monoclinic ZrO2 in P21/c, Nb on Zr's site next to a vacancy of O, charge -2, spin 1/2, on the O site with 4 Zr at a mean 2.21 Å, about C1 symmetry, nucleus: Nb with 6 O at 2.07 to 2.36 Å, part of the defect and with the most spin
functional: r2SCAN on HSE06 geometries
remark: transition-metal guests' couplings missed their lab check; much of the isotropic part may be the PAW potential's error; the PAW potential put a test molecule's isotropic part far off; the orbital term is left out, and may be large; in a test radical the isotropic part was over 25% off the all-electron value
⁹³Nb isotropic hyperfine coupling constant: -168 MHz

rutile SnO2 in P42/mnm, Nb on Sn's site next to Zn on Sn's site, charge 0, spin 1/2, about Cs symmetry, nucleus: Nb with 6 O at 1.84 to 2.10 Å, part of the defect, 4.91 Å from the atom with the most spin
functional: HSE06
remark: transition-metal guests' couplings missed their lab check
⁹³Nb isotropic hyperfine coupling constant: -0.01 MHz
dipolar ⁹³Nb hyperfine coupling T (A∥ = A_iso + 2T): 0.15 MHz

monoclinic HfO2 in P21/c, Nb on Hf's site next to Y on Hf's site, charge +1, spin 1/2, about C1 symmetry, nucleus: Nb with 7 O at 1.88 to 2.24 Å, part of the defect, 3.71 Å from the atom with the most spin
functional: HSE06
remark: transition-metal guests' couplings missed their lab check
⁹³Nb isotropic hyperfine coupling constant: -1.59 MHz
dipolar ⁹³Nb hyperfine coupling T (A∥ = A_iso + 2T): 0.36 MHz